Simulation summary

At the rVV10 level, SnVS₃Se (space group Pm) shows a lowest ω_opt(Γ) (< 0 if imaginary) of -101.0 cm^-1.